trigonal PaMn₂Pb₃O₉ [P3̄m1, trigonal]; r2SCAN+U; magnetic moment: 0.5 μB/atom
Ti3VAl2 [P-3m1]; r2SCAN meta-GGA; magnetic moment: 0.0 μB/atom
CrFe3 [Cmmm]; r2SCAN meta-GGA; magnetic moment: 1.7 μB/atom
LaFeSi2 [Pnma]; r2SCAN meta-GGA; magnetic moment: 0.0 μB/atom
triclinic CoCsF₄ [P1̄, triclinic]; r2SCAN+U; magnetic moment: 0.0 μB/atom
monoclinic ordered Sc₃Hf₁.₅Zr₀.₅ [P2₁/m, monoclinic]; r2SCAN meta-GGA; magnetic moment: 0.0 μB/atom
La6Co2C [C2/m]; r2SCAN+rVV10; magnetic moment: 0.1 μB/atom
monoclinic TcBi₂CaO₆ [P2₁/c, monoclinic]; r2SCAN meta-GGA; magnetic moment: 0.0 μB/atom
cubic Cr₄CuGeS₈ [F4̄3m, cubic]; r2SCAN meta-GGA; magnetic moment: 0.8 μB/atom
triclinic Cu₅Li₂Si₄O₁₄ [P1̄, triclinic]; r2SCAN meta-GGA; magnetic moment: 0.0 μB/atom
Rb2CuClF3 [Aea2]; r2SCAN meta-GGA; magnetic moment: 0.1 μB/atom
cubic RhZnSr₂O₆ [Fm3̄m, cubic]; r2SCAN meta-GGA; magnetic moment: 0.0 μB/atom